Formula & Space group & System & Theory & Remark & Result \\
\hline
aqueous [Sb(C2H3O2)(OH)3]⁻ & - & seesaw, singlet, ligand bound by 1 carboxyl O; ligand, in any protonation state: acetate & ωB97M-V/SMD//B3LYP-D4 with no outer waters & - & highest occupied molecular orbital (HOMO) energy -9.118 eV; energy of the lowest unoccupied molecular orbital (which may be diffuse) 1.037 eV; ΔG_solv (implicit solvent) -285.7 kJ mol⁻¹; dipole moment μ about the centre of mass 8.84 D \\
bare Co(0001) & - & reaction Ta(NMe2)5 → Ta(NMe2)4* + NMe2* (Ta(NMe2)5 = pentakis(dimethylamido)tantalum), 0.84 nm² cell & RPBE//r²SCAN+rVV10 & r2SCAN+rVV10 missed its lab check on barriers; crowded by its periodic images & barrier height measured from the adsorbed state 2.57 eV; apparent activation energy relative to the separated reactants 3.23 eV \\
alpha-quartz SiO2 & P3221 & P on Si's site next to P on Si's site, charge +1, spin 1/2, about C1 symmetry, nucleus: P with 4 O at 1.50 to 1.55 Å, part of the defect, 3.19 Å from the atom with the most spin & DD-PBE0 on HSE06 geometries & this charge is never the stable one; the isotropic part lacks core polarization & isotropic ³¹P hyperfine coupling constant 27.0 MHz; ³¹P anisotropic hyperfine coupling constant b (A∥ = a + 2b) 7.59 MHz \\
otherwise adsorbate-free Si(001)-(2×1) & - & reaction SiH2Cl* → SiHCl* + H* (decomposition of an adsorbed fragment; the group's H moves to a surface Si atom that is three or more bonds from its site, and its Si atom bonds to a surface Si atom that is two bonds from its site) at the two atoms of one dimer (Si-SiH2Cl and Ge-Cl), 2.36 nm² simulation cell & HSE06-D3(BJ)//r²SCAN+rVV10 & r2SCAN+rVV10 missed its lab check on barriers; a bare dimer is flat rather than buckled in some state; a spin crossing wasn't calculated; its electronic state is in doubt & Ea 1.01 eV; reverse barrier 1.53 eV \\
adsorption system of HfF4 on hydroxylated TiO2(001) (anatase), 4.7 terminal OH nm^-2 & - & coverage 0.78 × 10¹⁴ cm⁻², molecular state & r²SCAN+rVV10 & the real surface's reconstruction is left out & Bader charge on the adsorbate (net, positive for electron loss) -0.10 e; change in vacuum level on adsorption 0.07 eV \\
OSG network (SiCOH) of composition Si27C18O45H54 with 1.5 silicon atoms per CH3 group & - & reaction Si-O + CH3OH → Si-OCH3 + H-O of one molecule with one Si-O bond, one bond selected for low ETS, r = 1.63 Å, CN(attacked Si) = 4 O, CN(leaving O) = 2 Si, θ(Si–O–Si) = 134° & r²SCAN on r²SCAN+rVV10 geometries & barely checked against measurements; the glass is a bond-switching model; probably about 0.2 eV too low, to judge by coupled cluster on molecules & relative TS energy ΔETS (w.r.t. the gas-phase reactant and guest-free glass) 1.15 eV; activation energy relative to the molecule's lowest-energy state next to the bond 1.37 eV \\
MoSi2(10-11) surface reaction CH3C(CH)CH* → CH2C(CH)CH* + H* (hexagonal crystal structure, Si-terminated slab) & - & - & harmonic transition-state theory on rev-vdW-DF2 & this method missed its lab check on barriers & log10(kf/s⁻¹) at 200 °C 2.7; log10(kf/s⁻¹) at 300 °C 4.4; log10(kf/s⁻¹) at 400 °C 5.7; log10 of the backward rate constant in site⁻¹ s⁻¹ at 300 °C and unit coverages 6.1 \\
cubic yttrium oxide & - & complex of an yttrium vacancy defect and a fluorine-on-oxygen substitution (v_Y–F_O), charge -2, on the Y site with 6 O at 2.28 Å, atom: F with 3 Y at 2.26 to 2.40 Å and 2 O at 2.79 to 2.81 Å, part of the defect & r²SCAN & - & net Bader charge on F in the ground state -0.84 e \\
interstitial H in amorphous In-Ga-Zn-O with an In:Ga:Zn atomic ratio of 1:4:1 & - & averaged over sites & HISS & a learned potential made the glass; not checked against measurements; some of its traps are shallow in r2SCAN, and may ionise in a larger cell & ΔE(hydride → OH beside 2 trapped e⁻, q = -1) -0.23 eV \\
coincidence interface of W(110) with Al-terminated α-Al2O3(0001) & - & 11:4 surface unit cells, twist angle 7.1°, in-plane strain in Al2O3 of 3% and -3.4% & r²SCAN & not checked against measurements; an idealized interface; the partner is strained, as a thick film wouldn't be & work of separation for cleavage within the W, with its interfacial layer left attached 6.90 J m-2 \\
adsorbate-free GaN(10-10) & - & reaction Hf(NMe2)4 → Hf(NMe2)3* + NMe2* (dissociative adsorption), 0.99 nm² simulation cell & r²SCAN+rVV10 & - & change in zero-point energy on adsorption, before reaction 0.00 eV \\
lone W adatom on an Pb-doped W(110) surface (1/4 of top-layer sites substituted) & - & - & r²SCAN+rVV10 & this method missed its lab check on metal adatoms; the added element's arrangement is assumed; one such structure, met by chance & adsorption energy vs. the gas-phase atom in the incorporated or restructured geometry -9.145 eV \\
interstitial O in amorphous In-Ga-Zn-O with an In:Ga:Zn atomic ratio of 1:3:2 & - & at a site where it rests at charge 0 as a peroxide ion, with O bonded to Ga at 1.96 Å, Zn at 2.13 Å, and O bonded to Ga at 1.94 Å, Ga at 2.19 Å, Fermi level at the conduction band minimum, against ½O2 & HSE & a learned potential made the glass; not checked against measurements, and a related check on crystals missed; one site in one model & formation energy in charge state 0 0.62 eV; formation energy in charge state -2 -1.50 eV \\
amorphous Al2O3 surface bearing 7.2 OH groups per nm² & - & imidazole adsorbed, 1.11 nm² periodic slab model & transition-state theory on r²SCAN+rVV10 & not checked against measurements; one patch of a glass that a learned potential made; the slab has a lower form & Arrhenius E_des for intact molecular desorption at 250 °C 1.42 eV; log10 of the desorption prefactor of the molecularly adsorbed species in s⁻¹ at 250 °C 17.3; log10 of the molecular desorption rate constant in s⁻¹ at 150 °C 0.3; log10 of the molecular desorption rate constant in s⁻¹ at 250 °C 3.6; log10 of the molecular desorption rate constant in s⁻¹ at 350 °C 5.8; log10 of the molecular desorption rate constant in s⁻¹ at 450 °C 7.3 \\
the gas-phase reaction SiMe3(NMe2) + H2O → SiMe2(NMe2)(OH) + CH4 & - & - & r²SCAN-D4//PBE0-D3(BJ) & not checked against measurements; the barrier from the reactants' complex may be much higher & one-step enthalpic barrier at 298 K, measured from the isolated reactants 163.9 kJ mol⁻¹ \\
Cl-terminated Ge(100)-(2×1), one Cl per dimer atom & - & etch step (*Ge)GeCl3 + Cl(g) → *Ge• + GeCl4(g) (Cl• breaking the last Ge-Ge back bond; once the site has reacted with 2 Cl2), in-plane supercell area: 1.28 nm2 & transition-state theory on r²SCAN+rVV10 & this method missed its lab check on barriers; includes the strain of a crowded layer; semilocal DFT tends to lower or remove radicals' barriers; without the halogen atom's spin-orbit coupling & log10 of the reaction rate per free site (s⁻¹) from the gas at 1 Torr and 25 °C 4.2; log10 of the reaction rate per free site (s⁻¹) from the gas at 1 Torr and 250 °C 4.2; log10 of the reaction rate per free site (s⁻¹) from the gas at 1 Torr and 600 °C 4.2 \\
a single Al adatom at a B step (with a triangular microfacet) of Al(111) & - & - & r²SCAN+rVV10 & - & E(step foot) − E(terrace) -0.714 eV \\
a-HfO2/a-Al2O3 interface with a nearby oxygen vacancy & - & 4.2 Å deep in the a-Al2O3 layer measured from interface 2, bonded to 3 Al & HISS & one site in one model; a metastable level in HSE06; a nearby site is lower; a lower state of another sort isn't counted; a lower structure may be missing; the same calculation in HSE06 missed its lab check & Fermi level above the amorphous HfO2 VBM at which charge states +2 and +1 have equal formation energy 5.06 eV \\
AlN(0001), with NH2 on three in four of the top Al atoms and NH3 on the rest, carrying the product of Mo(CO)6 → Mo(CO)5* + CO & - & reaction Mo(CO)5* + H2 → Mo(CO)4(H2)* + CO, 1.00 nm² periodic slab model & r²SCAN+rVV10 & the polar slab has an unscreened field; the saddle may be that of another motion & Bader charge of the reacting Mo atom at the transition state 1.35 e; Bader charge of the reacting C atom at the transition state 1.19 e \\
gaseous Pt(OAc) & - & name: (acetato)platinum & B2GP-PLYP-D3(BJ)//ωB97X-D3(BJ) & not checked against measurements & ionisation energy (vertical) 8.62 eV; IE_ad 8.02 eV; vertical electron affinity (VEA) 1.53 eV; adiabatic electron affinity (rearranged anion) 2.29 eV; vertical detachment energy of the rearranged negative ion 2.83 eV \\
RuAl (ruthenium aluminide) & Pm-3m & boron at an interstitial site (B_i) & r²SCAN & - & relaxation volume in a 216-site supercell 10.4 Å³; distance from the point-defect atom to the closest aluminum atom 1.97 Å; Bader net charge of the boron atom forming the defect -1.05 e \\
dissociation of SiH2Cl* into SiHCl* and H* on the Si-terminated HfSi(210) surface (lattice parameters b < c < a) & - & - & rev-vdW-DF2 & not checked against measurements & reaction energy for separately adsorbed reactants and products 0.04 eV \\
a parallel bilayer of InSe with its upper layer shifted 1/6 of the cell's long diagonal from AbbA AbbA stacking & - & at -4% biaxial strain, sites lettered from the bottom, anions in capitals, AbbA BccB is at 1/3 & r²SCAN+rVV10 & not checked against measurements & stacking energy relative to AbbA BccB 43.79 meV per unit cell; spacing of the atomic planes bounding the van der Waals gap 3.561 Å; potential step (top vacuum minus bottom vacuum) -0.6 mV \\
gas-phase reaction CH2C(OH)CHCO → CH2CCCO + H2O & - & - & r²SCAN+rVV10//PBE0-D3(BJ) & not checked against measurements & heat of reaction, ΔH, at 298 K 128.5 kJ mol⁻¹ \\